isolated slab of 2 cation layers cleaved from bulk brookite TiO$_{2}$ parallel to (100), indexed with a = 9.2 Å, b = 5.4 Å, c = 5.1 Å, no adsorbates / PBEsol on r2SCAN+rVV10 geometries (remark: not checked against measurements; the film left that phase as it relaxed, and what it became depends on the search; these methods wrongly put other TiO2 phases below rutile) / energy relative to the bulk rutile (P42/mnm) phase: 561.7 meV per cation